First-principles data

According to rev-vdW-DF2, the band of the Si-H stretch of SiH bonded to three Si (2 modes per cell) beside the reacting site before the step Ge2H6(g) → GeH3* + GeH3* (at two bonded surface atoms (bare Si and bare Ge)) on otherwise H-terminated Si(110) (A_cell = 1.3 nm²) has an average length of the stretching bonds of 1.509 angstrom. According to r²SCAN+rVV10, the band of the O-H stretch of hydrogen-bonded OH bonded to Si (one mode per cell) at the reacting site after the step O-HfCl3* + MeOH → O-HfCl2(OMe)* + HCl (earlier: HfCl4 binds at O-H and loses Cl as HCl) on α-cristobalite SiO2(101) with a single-silanol density of 4.9 nm⁻² (A_cell = 1.6 nm²) (remark: the product may have lower forms) has an average length of the stretching bonds of 0.980 angstrom, a Cartesian IFC between the bonded atoms in the bond direction of 40.7 eV/Å² and a H-bond contact distance between H and O of 1.80 angstrom. At the rev-vdW-DF2 level, the band of the antisymmetric Hf-Cl stretch of Cl bonded to Hf (2 modes per cell) at the reacting site after the step O-H* + HfCl4 → O-HfCl3* + HCl on β-Si3N4(0001) with OH and NH coverages of 6.0 and 6.0 nm⁻² (A_cell = 1.5 nm²) (remark: the product may have lower forms) shows an average length of the stretching bonds of 2.320 angstrom. At the DFT (PBEsol) level, the band of the Al-O stretch of OH bonded to Al and In (one mode per cell) at the reacting site before the step O-AlCl2* + H2O → O-AlCl(OH)* + HCl (earlier: AlCl3 monomer binds at O-H and loses Cl as HCl) on InGaZnO4 (amorphous, surface OH: 6.9 nm⁻²) (A_cell = 1.2 nm²) (remark: one small patch, and a learned potential made the glass) shows an average length of the stretching bonds of 1.790 angstrom. At the DFT (PBEsol) level, the band of the C-C stretch of CH bonded to two C and Ru (mixed with the bend of CH bonded to two C and Ru; 3 modes per cell) at the reacting site after the step O-H* + Ru(EtCp)(dmpd) → O-Ru(EtCp)* + Hdmpd (dmpd = 2,4-dimethylpentadienyl) on hydroxylated monoclinic HfO2(-111) slab carrying 2.3 bridging and 2.3 terminal OH groups per square nanometer (A_cell = 1.3 nm²) (remark: the product may have lower forms) shows an average length of the stretching bonds of 1.438 angstrom. At the rev-vdW-DF2 level, the band of the Hf-Cl stretch of Cl bonded to Hf (the lower in wavenumber of 2 such; one mode per cell) at the reacting site after the step S-H* + HfCl4 → S-HfCl3* + HCl on Ge(100)-(2×1), with one SH and one H on each dimer, and every SH on the same side of the row (1.3 nm² cell) (remark: the product may have lower forms) shows an average length of the stretching bonds of 2.400 angstrom. At the r²SCAN+rVV10 level, the band of the Ru-O stretch of O bonded to Mo and Ru (mixed with the Mo-Cl stretch of Cl bonded to Mo; the higher in wavenumber of 2 such; one mode per cell) at the reacting site before the step MoO2Cl* → MoO2* + Cl* (earlier: MoO2Cl2 dissociates at its bond to Cl) on bare Ru(0001) (1.0 nm² cell) shows an average length of the stretching bonds of 2.072 angstrom, a Cartesian IFC between the bonded atoms in the bond direction of 7.1 eV/Å² and a participation of the named motion in the band of 77 %. At the r²SCAN+rVV10 level, the band of the C-O stretch of CO bonded to W (2 modes per cell) at the reacting site after the step W(CO)6 → W(CO)5* + CO* on clean (110) surface of molybdenum (A_cell = 1.1 nm²) (remark: the product may have lower forms) shows an average length of the stretching bonds of 1.144 angstrom and a Cartesian IFC between the bonded atoms in the bond direction of 104.1 eV/Å².